DFT results

ωB97X-D3(BJ) run on gas-phase ligand exchange Cu(iPr-amd) + BH3 → CuH + BH2N(C(CH3)(NCH(CH3)2))(CH(CH3)2), iPr-amd: N,N'-diisopropylacetamidinate finished: r(Cu–N) of the reacting bond in the first reactant = 2.02 angstrom, BO_Mayer(Cu–N) of the reacting bond in reactant 1 = 0.97, Hirshfeld stockholder charge of the first reactant's copper atom = 0.36 e, bond distance d(B–H) (reactant 2, reacting bond) = 1.20 angstrom, Mayer bond order of the second reactant's reacting boron–hydrogen bond = 0.98, boron partial charge in reactant 2 (Hirshfeld scheme) = 0.18 e
ωB97X-D3(BJ) run on product complex of the gas-phase ligand exchange Cu(iPr-amd) + AlH3 → CuH + AlH2(iPr-amd), singlet; iPr-amd: N,N'-diisopropylacetamidinate finished: r_Cu–N (bond cleaved in the reaction) = 3.28 angstrom, Mayer bond order (MBO) of the Cu–N bond cleaved during the reaction = 0.00, r_Al–H (bond cleaved in the reaction) = 3.78 angstrom, Mayer bond order (MBO) of the Al–H bond cleaved during the reaction = 0.00, distance between the Cu and H atoms that become bonded in the reaction = 1.53 angstrom, Mayer bond order of the new Cu–H bond made by the reaction = 0.92
ωB97X-D3(BJ) run on the gas-phase protolysis Cu(Me-amd) + HCOOH → Cu(HCOO) + HMe-amd, HMe-amd: N,N'-dimethylacetamidine, Me-amd: N,N'-dimethylacetamidinate finished: r(Cu–N) of the reacting bond in the first reactant = 2.03 angstrom, BO_Mayer(Cu–N) of the reacting bond in reactant 1 = 0.94, Hirshfeld stockholder charge of the first reactant's copper atom = 0.38 e, bond distance d(H–O) (reactant 2, reacting bond) = 0.97 angstrom, Mayer bond order of the second reactant's reacting hydrogen–oxygen bond = 0.95
ωB97X-D3(BJ) run on the gas-phase ligand exchange Cu(Me-amd) + Si2H6 → CuH + CH3NC(CH3)N(CH3)SiH2SiH3, Me-amd: N,N'-dimethylacetamidinate finished: r(Cu–N) of the reacting bond in the first reactant = 2.03 angstrom, BO_Mayer(Cu–N) of the reacting bond in reactant 1 = 0.94, Hirshfeld stockholder charge of the first reactant's copper atom = 0.38 e, bond distance d(Si–H) (reactant 2, reacting bond) = 1.49 angstrom, Mayer bond order of the second reactant's reacting silicon–hydrogen bond = 0.95, second reactant's Hirshfeld charge on the reaction-site silicon atom = 0.2 e
ωB97X-D3(BJ) run on the gas-phase protolysis CuCl + N2H4 → Cu(NH2NH) + HCl finished: r(Cu–N) for the bond formed in the first product = 1.84 angstrom, Mayer bond order (MBO) of the newly formed Cu–N bond in the first product = 1.08, Hirshfeld charge of Cu in the first product = 0.32 e, length of the newly formed H–Cl bond in the second product = 1.28 angstrom, H–Cl Mayer bond order in the second product (new bond) = 0.99
PBE0-D3(BJ) run on gaseous Cu(acnac)2, acnac: 4-methylamino-3-penten-2-onato finished: R(Cu-N), central atom-ligand = 1.957 angstrom, R(Cu-O), central atom-ligand = 1.920 angstrom, IAO charge on the central Cu = 1.23 e, QTAIM charge on the central Cu = 1.16 e
ωB97X-D3(BJ) run on the reactant complex of the gas-phase ligand exchange Cu(Me-amd) + SiH3N(CH3)2 → Cu(N(CH3)2) + SiH3N(C(CH3)(NCH3))(CH3), singlet; Me-amd: N,N'-dimethylacetamidinate finished: r_Cu–N (bond cleaved in the reaction) = 1.89 angstrom, Mayer bond order (MBO) of the Cu–N bond cleaved during the reaction = 0.83, r_Si–N (bond cleaved in the reaction) = 1.79 angstrom, Mayer bond order (MBO) of the Si–N bond cleaved during the reaction = 0.87, distance between the Cu and N atoms that become bonded in the reaction = 1.96 angstrom, Mayer bond order of the new Cu–N bond made by the reaction = 0.46
ωB97X-D3(BJ) run on product complex of the gas-phase ligand exchange Cu(iPr-amd) + AlCl3 → CuCl + Al(iPr-amd)Cl2, singlet; iPr-amd: N,N'-diisopropylacetamidinate finished: r_Cu–N (bond cleaved in the reaction) = 2.89 angstrom, Mayer bond order (MBO) of the Cu–N bond cleaved during the reaction = 0.00, r_Al–Cl (bond cleaved in the reaction) = 4.62 angstrom, Mayer bond order (MBO) of the Al–Cl bond cleaved during the reaction = 0.00, distance between the Cu and Cl atoms that become bonded in the reaction = 2.12 angstrom, Mayer bond order of the new Cu–Cl bond made by the reaction = 0.86